cubic Mo [No. 229], interstitial phosphorus diffusion, at the highest saddle for diffusion in three dimensions, P next to 6 Mo
functional: r²SCAN
d_min(P-Mo): 2.18 Å
P offset from the nearest ideal Mo position: 1.70 Å
phosphorus hopping distance: 0.78 Å